First-principles data

| Formula | Symmetry | System | Method | Remark | Result |
|---|---|---|---|---|---|
| Ti2Sn | P63/mmc | at 8 GPa | r2SCAN | - | volumetric strain -5.613 % |
| Mo1 Pb1 Y1 | No. 129 | on the lattice of YMoGe | r2SCAN | - | minimum optical phonon frequency ω_min at the Γ point (imaginary modes negative) 64.25 cm^-1 |
| Au1 Br3 Cs4 | No. 65 | - | r2SCAN+D4 | - | directionally averaged hole effective mass (harmonic mean) 2.279 m₀ |
| WC-type molybdenum mononitride | - | - | PBEsol | without LO-TO splitting | highest optical phonon frequency at Γ 512 cm^-1 |
| O5 Ra4 Sr1 | No. 87 | on the lattice of Ba4SrO5 | DD-r2SCANH | - | calculated smallest direct gap 4.097 eV |
| Cl1 Gd1 Te1 | No. 129 | - | PBEsol | doubtful: the gap is so narrow that the bands may be inverted | directionally averaged hole effective mass (harmonic mean) 0.298 m₀ |
| Ba1 I6 K2 Sn1 | No. 146 | -0.8% uniaxial strain along [11-20] | HSE06 | - | atomic volume 49.6 A^3/atom |
| C2 Si1 Ti1 | No. 115 | +1.6% uniaxial strain along [100] | PET-OMAD-S (machine-learned potential) | - | atomic volume 11.7 A^3/atom |
| Ag1 Ga2 P1 Te2 | No. 119 | - | r2SCAN | - | effective mass of electrons 0.07 m₀ |
| TaFe2In | Fm-3m | - | MACE-MPA-0 (machine-learned potential) | - | Voigt–Reuss–Hill shear modulus 74.03 GPa; Hill Young's modulus E_H 195.0 GPa; elastic stiffness c11 244.0 GPa; elastic stiffness c12 143.9 GPa; elastic stiffness c44 96.27 GPa; Poisson's ratio (Voigt–Reuss–Hill average) 0.317 |
| Br2 H5 N1 | No. 44 | at 4 GPa | r2SCAN+D3(BJ) | - | calculated energy band gap 5.35 eV |
| wurtzite InN | P63mc | +1.5% shear strain between [1-100] and [0001] | PBEsol | - | minimum optical phonon frequency ω_min at the Γ point (imaginary modes negative) 83.55 cm^-1 |